Computed values

Al7 B1 N8 (Cm), Ir replacing Al (IrAl), an ordered alloy, on the 4b site with 4 N neighbours at a mean 1.90 Å by HSE06 (remark: spin-orbit coupling matters here, and is left out; less sure for a partly filled d or f shell; the host's gap may be too narrow) → ε(2+/+) − E_v 1.62 eV, E_c − ε(2+/+) 3.42 eV, ε(+/0) − E_v 2.12 eV, E_c − ε(+/0) 2.93 eV, ε(0/-) − E_v 2.75 eV, E_c − ε(0/-) 2.30 eV
rhombohedral Bi2Se3 (R-3m), Ge on Se's site, on the 6c site with 3 Bi neighbours at a mean 2.85 Å by DD-RSH-CAM (remark: spin-orbit coupling matters here, and is left out; a less sure level; a charge may not be stable; this method missed its lab check) → ε(0/2-) − E_v 0.63 eV, E_c − ε(0/2-) 0.11 eV
orthorhombic Sb2Se3 (Pnma), Te on Se's site, on the 4c site with 3 Sb neighbours at a mean 2.87 Å by r2SCAN+rVV10 with HSE06 band edges (remark: a charge may not be stable) → ε(2+/0) − E_v 0.25 eV, E_c − ε(2+/0) 1.16 eV
GaAlSb2 (P-4m2), O on Sb's site, an ordered alloy by r2SCAN+rVV10 with HSE06 band edges (remark: spin-orbit coupling matters here, and is left out; this method missed its lab check) → ε(+/-) − E_v 0.56 eV, E_c − ε(+/-) 0.53 eV
β-Ga2O3, complex of Zn replacing Ga and N replacing O (ZnGa–NO), in its lowest form at each charge by r²SCAN (remark: the pair may not be bound; its two charges lie on unlike sites or axes; not checked against measurements) → ε(-/2-) − E_v 2.37 eV, shift per unit pressure of the (-1/-2) defect level measured from the valence band edge, E_T − E_V 20 meV/GPa, linear pressure coefficient of E_CBM − ε(-1/-2) 25 meV/GPa
an extra Ru atom in hydrogenated amorphous silicon carbonitride (SiCN:H) with 21% H, mean over cells' lowest sites by r2SCAN+rVV10 on r2SCAN geometries (remark: not checked against measurements; the glass is a bond-switching model; the guest binds to a flaw of the glass in some cells; charge or spin leaves the guest in some cells; an electronic state is unsure) → ε(0/-) − E_v 1.64 eV
ordered Ga0.875Al0.125As (F-43m), Cl interstitial (Cl_i), an ordered alloy by HSE06 (remark: a lower state may be missing; spin-orbit coupling matters here, and is left out; this method missed its lab check) → ε(+/-) − E_v 0.94 eV, E_c − ε(+/-) 0.54 eV
ordered Hf0.5Zr0.5O2 (P21), Fe interstitial (Fe_i), an ordered alloy by DD-RSH-CAM (remark: a lower state may be missing; less sure for a partly filled d or f shell; this method missed its lab check) → ε(4+/3+) − E_v 0.60 eV, E_c − ε(4+/3+) 6.13 eV, ε(3+/2+) − E_v 3.24 eV, E_c − ε(3+/2+) 3.48 eV, ε(2+/+) − E_v 4.70 eV, E_c − ε(2+/+) 2.02 eV
an adatom of H on free-standing monolayer TiS3 by HSE06 (remark: depends on the cell's size; the same atoms are lower as another defect; such values missed their lab check) → ε(+/0) − E_v 0.64 eV, E_c − ε(+/0) 0.45 eV, vacuum-referenced (+1/0) charge transition level -5.13 eV
2H-AlN, complex of Ti replacing Al and Ge replacing Al (TiAl–GeAl), in its lowest form at each charge by DD-r2SCAN (remark: the pair may not be bound; its two charges lie on unlike sites or axes; not checked against measurements) → ε(2+/+) − E_v 3.29 eV, shift per unit pressure of the (+2/+1) defect level measured from the valence band edge, E_T − E_V 10 meV/GPa, linear pressure coefficient of E_CBM − ε(+2/+1) 34 meV/GPa
ferroelectric SrBi2Ta2O9, Pt replacing Sr (PtSr) by G0W0 from r2SCAN + r2SCAN relaxation energies (remark: spin-orbit coupling matters here, and is left out; less sure for a partly filled d or f shell; the host's gap is unsure; a doubtful quasiparticle; not converged with the cell's size; not checked against measurements) → ε(2+/0) − E_v 1.46 eV
WO3 (P21/c), interstitial Ni by G0W0 from r2SCAN + r2SCAN relaxation energies (remark: a lower state may be missing; less sure for a partly filled d or f shell; the host's gap is unsure; not converged with the cell's size; not checked against measurements) → ε(4+/3+) − E_v 0.63 eV
antiferroelectric PbZrO3, P interstitial (P_i) by r2SCAN with HSE06 band edges (remark: a lower state may be missing; the host's gap is unsure) → ε(3+/-) − E_v 2.58 eV, E_c − ε(3+/-) 1.27 eV, ε(-/3-) − E_v 2.83 eV, E_c − ε(-/3-) 1.03 eV
diamond cubic Si (Fd-3m), complex of C on a lattice site and Bi on a lattice site (CSi–BiSi), net spin 0 μB at charge +1 and 1 μB at charge 0 by r²SCAN (remark: this method missed its lab check) → ε(+/0) − E_v 0.46 eV, E_c − ε(+/0) 0.32 eV
an extra Ni atom in amorphous Al3O3N, mean over cells' lowest sites by PBEsol on r2SCAN geometries (remark: not checked against measurements; a learned potential made the glass; inside a band) → ε(3+/2+) − E_v -0.18 eV, ε(0/-) − E_v 3.38 eV
ferroelectric LiTaO3 (R3c), interstitial Cl by r2SCAN with HSE06 band edges (remark: a lower state may be missing; the guest may have taken a host atom's site; an unsure finite-size correction; the host's gap is unsure) → ε(5+/3+) − E_v 1.19 eV
m-HfO2, complex of Sr replacing Hf and C replacing O (SrHf–CO), in its lowest form at each charge by r²SCAN (remark: the pair may not be bound; its two charges lie on unlike sites or axes; not checked against measurements) → ε(2-/3-) − E_v 3.08 eV, shift per unit pressure of the (-2/-3) defect level measured from the valence band edge, E_T − E_V 31 meV/GPa, linear pressure coefficient of E_CBM − ε(-2/-3) -26 meV/GPa
Sb on Bi's site in free-standing monolayer BiOCl by HSE06 (remark: one charge is never the lowest in HSE06 (negative U); such values missed their lab check) → ε(2+/+) − E_v 1.53 eV, E_c − ε(2+/+) 2.24 eV, vacuum-referenced (+2/+1) charge transition level -6.65 eV, ε(+/0) − E_v 0.70 eV, E_c − ε(+/0) 3.07 eV, vacuum-referenced (+1/0) charge transition level -7.47 eV
Re substituting for Mo next to O substituting for Se in free-standing single-layer 2H-MoSe2 by dielectric-dependent range-separated hybrid r2SCAN (remark: the defect holds the carrier little better than the perfect sheet does; a charge is only barely stable; such values missed their lab check) → ε(0/-) − E_v 2.31 eV, E_c − ε(0/-) 0.13 eV, vacuum-referenced (0/-1) charge transition level -3.68 eV
baddeleyite (ZrO2), complex of Ti replacing Zr and Mg replacing Zr (TiZr–MgZr), in its lowest form at each charge by r²SCAN (remark: the pair may not be bound; its two charges lie on unlike sites or axes; not checked against measurements) → ε(2-/3-) − E_v 3.85 eV, shift per unit pressure of the (-2/-3) defect level measured from the valence band edge, E_T − E_V 25 meV/GPa, linear pressure coefficient of E_CBM − ε(-2/-3) -24 meV/GPa
α-quartz SiO2 (P3221), Ga on Si's site next to S on O's site, in its lowest form at each charge by DD-r2SCAN (remark: not checked against measurements) → ε(+/0) − E_v 3.61 eV
zircon-type HfSiO4, Ar interstitial (Ar_i) by G0W0 from r2SCAN + r2SCAN relaxation energies (remark: the carriers may be the host's own; a lower state may be missing; the host's gap may be too narrow; the carriers probably lie mostly on the host's atoms; not converged with the cell's size; not checked against measurements) → ε(0/2-) − E_v 6.49 eV
tetragonal SrTiO3 (I4/mcm), Cu replacing Ti (CuTi), net spin 1 μB at charge +2 and 0 μB at charge +1 by r²SCAN (remark: depends on the cell's size; the host itself traps this carrier about as well; may include a distortion of the host itself; this method missed its lab check) → ε(2+/+) − E_v 0.08 eV, E_c − ε(2+/+) 2.23 eV
extra yttrium atom in CH2-bridged organosilicate glass (SiCOH) with a CH2 bridge fraction of 0.25, mean over cells' lowest sites by PBEsol on r2SCAN geometries (remark: not checked against measurements; the glass is a bond-switching model) → ε(3+/+) − E_v 1.14 eV, ε(+/0) − E_v 3.79 eV
ordered Mg0.125Zn0.875Se (F-43m), As interstitial (As_i), an ordered alloy by DD-RSH-CAM (remark: a lower state may be missing; a charge may not be stable; this method missed its lab check) → ε(+/0) − E_v 1.89 eV, E_c − ε(+/0) 1.31 eV, ε(0/-) − E_v 2.09 eV, E_c − ε(0/-) 1.11 eV
Ni atom dissolved interstitially in amorphous AlN, mean over cells' lowest sites by HSE06 on r2SCAN geometries (remark: not checked against measurements; a learned potential made the glass; charge or spin leaves the guest in some cells) → ε(0/-) − E_v 2.95 eV
Zn2SnO4 (P4122), interstitial Ti by DD-RSH-CAM (remark: a lower state may be missing; less sure for a partly filled d or f shell; the host's gap may be too wide; the guest may have taken a host atom's site; this method missed its lab check) → ε(4+/3+) − E_v 3.06 eV, E_c − ε(4+/3+) 1.71 eV
ZB GaAs, complex of a H interstitial and N replacing As (H_i–N_As), net spin 1 μB at charge 0 and 0 μB at charge -1, in a metastable form at charge 0 by DD-r2SCAN → ε(0/-) − E_v 0.77 eV, E_c − ε(0/-) 0.57 eV
wurtzite GaN (P63mc), complex of Ca replacing Ga and Be replacing Ga (CaGa–BeGa), in its lowest form at each charge by HSE06 (remark: not checked against measurements) → ε(0/-) − E_v 0.83 eV, shift per unit pressure of the (0/-1) defect level measured from the valence band edge, E_T − E_V -4 meV/GPa, linear pressure coefficient of E_CBM − ε(0/-1) 42 meV/GPa
zinc-blende GaP, P self-interstitial (P_i), net spin 0 μB at charge +1 and 1 μB at charge 0, in a metastable form at charge +1 by DD-r2SCAN → ε(+/0) − E_v 0.41 eV, E_c − ε(+/0) 1.94 eV
Ni/2H-WS2 (adatom on a free-standing monolayer, ε_xx = ε_yy = +2%) by rev-vdW-DF2 (remark: such values missed their lab check) → ε(+/0) − E_v -0.23 eV, E_c − ε(+/0) 1.68 eV, vacuum-referenced (+1/0) charge transition level -6.10 eV
cubic La2O3 (Ia-3), Pd replacing La (PdLa), on the 8a site with 6 O neighbours at a mean 2.45 Å by r2SCAN with HSE06 band edges (remark: less sure for a partly filled d or f shell; r2SCAN misplaces the host's 4f levels; the host's gap may be too narrow) → ε(2+/+) − E_v 0.62 eV, E_c − ε(2+/+) 4.30 eV